DFT results

Substitutional Fe on the Ge site at a perfect screw dislocation in Ge (germanium) [Fd3̄m] (Burgers vector 1/2⟨110⟩, line along ⟨110⟩, core structure: glide set, reconstructed with a double period, one defect per 16.1 Å of line) was studied in r2SCAN, where its shortest interatomic distance from Fe in the bulk crystal (charge state -1) equals 2.41 angstrom, its q_Löwdin(Fe), bulk, defect charge -1 equals 1.01 e and its local magnetic moment of Fe in the bulk host, charge state -1 (Hirshfeld partitioning) equals 3.52 μB.